| Compound | Symmetry | Method | Remark | Result |
|---|---|---|---|---|
| Mg4MnSe2Te3 | Imm2 | HISS | not the ground state | largest atomic spin magnetic moment 4.702 Bohr magnetons |
| FeAuBi3 | P21/m | PBEsol+SOC | - | largest atomic spin magnetic moment 2.222 Bohr magnetons; largest magnitude of the atomic orbital moment μ_L 0.228 Bohr magnetons |
| V3S3SeTe2 | Cm | HISS | doubtful: the cells may be in different spin or electronic states, so their differences needn't come from the stated change | largest atomic spin magnetic moment 1.372 Bohr magnetons |
| KLa2FeO6 | R-3 | PBEsol+SOC | - | largest atomic spin magnetic moment 2.326 Bohr magnetons; largest magnitude of the atomic orbital moment μ_L 0.007 Bohr magnetons |
| CsNdS2 | P63/mmc | WC | - | largest atomic spin magnetic moment 3.184 Bohr magnetons |
| CaF2-type chromium(IV) oxide | - | WC | - | largest atomic spin magnetic moment 2.049 Bohr magnetons |
| CrCdInF6 | P312 | PBEsol | - | largest atomic spin magnetic moment 2.707 Bohr magnetons |
| CuNiGe3O8 | Cm | vdW-DF-C09 | - | largest atomic spin magnetic moment 1.535 Bohr magnetons |
| FeAsS4 | C2/m | r²SCAN+rVV10 | not the ground state | largest atomic spin magnetic moment 1.167 Bohr magnetons |
| Na2CrSnI6 | R3 | HSE06 | - | largest atomic spin magnetic moment 3.822 Bohr magnetons |
| Cs2KRuH6 | Fm-3m | HSE06 | doubtful: the result may have an error that comes from the set-up or the analysis | largest atomic spin magnetic moment 0.686 Bohr magnetons |
| Ba2MnO2Cl2 | I4/mmm | HSE06 | not the ground state | largest atomic spin magnetic moment 4.355 Bohr magnetons |